Crystal & Space group & System & Functional & Remark & ∂E^f/∂ε_biax, (001) plane, tensile ε > 0, q = +1, EF = VBM [meV/%] & Rate of change of formation energy with axial tensile strain, stress applied along [100] only, charge +1, electron chemical potential at the valence band maximum [meV/%] \\
\hline
monoclinic ZrO₂ & P2₁/c & Nb dopant on a Zr site paired with an Y dopant on a Zr site, minimum-energy configuration at every charge state & HSEsol & the supercell may bias an open shell's anisotropy; not checked against measurements & -32 & 9 \\